Simulation summary

formula	symmetry	case	theory	remark	result
Sn2FeMn5	Amm2, No. 38	-2.4% biaxial strain parallel to (010)	LDA	-	density of states within about 0.2 eV of the Fermi level 1.013 states/eV per atom; spin polarisation near the Fermi level 2.18 %; largest spin moment on one atom 1.924 μB
R8 Ge	-	-	rSCAN	-	density of states within about 0.2 eV of the Fermi level 0.085 states/eV per atom
AlCaLiP2	Pmmm, No. 47	-0.75% biaxial strain parallel to (001)	PBE	-	density of states within about 0.2 eV of the Fermi level 0.511 states/eV per atom; mean in-plane stress, positive in tension 0.152 GPa
HfTe2	P-3m1, No. 164	[1-100] axis strained uniaxially by -1.5%	optB88-vdW	-	density of states within about 0.2 eV of the Fermi level 0.176 states/eV per atom; mean Fermi velocity 3.914 10⁵ m/s; energy relative to the unstrained cell 1.708 meV/atom; uniaxial stress, positive in tension -1.175 GPa
CoMnB4	Pmm2, No. 25	(001) biaxial strain, ε∥ = +2.4%, ε⊥ = 0	revPBE	-	density of states within about 0.2 eV of the Fermi level 0.270 states/eV per atom
C15 Pd2Ca	-	-	LDA	-	density of states within about 0.2 eV of the Fermi level 0.584 states/eV per atom
In2AgGe2	I4_1/amd, No. 141	-	rSCAN	doubtful	density of states within about 0.2 eV of the Fermi level 0.387 states/eV per atom
NaGe	Fd-3m	-	PW91	doubtful	density of states within about 0.2 eV of the Fermi level 0.354 states/eV per atom